Computed values

[r²SCAN] V2GaN (P63/mmc): ΔHf = -0.86 eV per atom
[r²SCAN] trigonal Pb7Bi3Te8 (P-3m1): ΔHf = -0.37 eV per atom
[r²SCAN] Mo2NiRu (I4/mmm), (001) surface, no spin: surface energy γ = 3.05 J/m^2
[r2SCAN+rVV10] tetragonal In4Bi3Te (P4mm): elastic shear modulus = 16 GPa, Young modulus = 40 GPa
[r²SCAN] tetragonal FeNi6Al (P4/mmm): maximum local moment m_max = 3.20 μ_B, saturation magnetization = 0.85 T, absolute value of the spin polarization at EF = 48 %, min(E_non-FM) − EFM = 25 meV per magnetic atom
[r²SCAN] tetragonal PbBiCrO4 (P42/m): ΔHf = -1.68 eV per atom
[r2SCAN+rVV10] hexagonal KSc2AsS2 (P63/mmc): magnetization M = 0.00 μ_B/atom
[r²SCAN] triclinic Cs4Cd6S9 (P-1): magnetization M = 0.00 μ_B/atom
[r2SCAN+rVV10] rhombohedral Sr2IrBe (R3m): calculated energy band gap = 0.00 eV
[r²SCAN] tetragonal Lu2IrO6 (P42/mnm), He interstitial (He_i): He binding energy (one added atom) = -0.86 eV, partial atomic volume of a single added He atom = -8.9 Å3, ΔM_tot of the cell on adding one He atom = 0.00 μ_B
[r²SCAN] tetragonal TaZnAl2 (P4/mmm): magnetization M = 0.00 μ_B/atom
[r²SCAN] orthorhombic Be5TiN4 (Pnnm): magnetization M = 0.00 μ_B/atom